Q: What does SevenNet-0 (machine-learned potential) give for C8HfNb2Ta2V2Zr (space group R3m) (remark: doubtful: the cell and its end members may not have kept one structure)?
A: The enthalpy of mixing ΔH_mix from the R3m end members ZrTaNbVC4 and HfTaNbVC4 is 0.101 meV/atom.